Computed values

| Crystal | Symmetry | System | Theory | Remark | Result |
|---|---|---|---|---|---|
| TiCu₂Al | P6₃/mmc | - | GGA-PBEsol | - | softest optical mode frequency at q = 0 (negative if unstable) 110.7 cm⁻¹ |
| BeCd₃S₂Te₂ | R3m | - | MACE-MPA-0 (machine-learned potential) | - | softest optical mode frequency at q = 0 (negative if unstable) 25.47 cm⁻¹ |
| LaCuGe | P6̄m2 | +0.75% isotropic strain within the (0001) plane | MACE-MPA-0 (machine-learned potential) | - | softest optical mode frequency at q = 0 (negative if unstable) 91.90 cm⁻¹ |
| ordered Rb₀.₂₅Li₀.₇₅TaO₃ | Im3̄ | - | GGA-PBEsol | - | softest optical mode frequency at q = 0 (negative if unstable) 47.05 cm⁻¹; mean high-frequency relative permittivity 5.669; n_avg (long-wavelength limit, mean over directions) 2.381; optical anisotropy Δn (n_e − n_o) 0.000 |
| NaKMg2BiSb | Aem2 | - | PET-MAD-S 1.6 (machine-learned potential) | - | softest optical mode frequency at q = 0 (negative if unstable) 47.02 cm⁻¹ |
| Ba₂PdAu₃Ga₄ | P4̄m2 | - | HSE | - | softest optical mode frequency at q = 0 (negative if unstable) 25.60 cm⁻¹ |
| Ti₂NiAl₃ | R3̄m | - | GGA-PBEsol | - | softest optical mode frequency at q = 0 (negative if unstable) 114.3 cm⁻¹ |
| MgCd2Cu2O5 | Cm | - | PET-OMat-S (machine-learned potential) | not the ground state | softest optical mode frequency at q = 0 (negative if unstable) 56.04 cm⁻¹ |